The added Ga atom (originally bonded to 6 F) carrying 1 PMe3 on GaF3 (01-12) with one GaF3 unit added (simulation cell with a 2.01 nm² cross-section parallel to the surface) was studied in r2SCAN+rVV10 (remark: a state may be metastable), where its Bader charge of the Ga atom equals 1.77 e, its total Bader charge of the ligands equals 0.62 e, its outward displacement of the Ga atom equals 0.71 Å, its length of the Ga atom's shortest bond to the surface equals 1.83 Å and its number of the Ga atom's remaining bonds to the surface equals 2.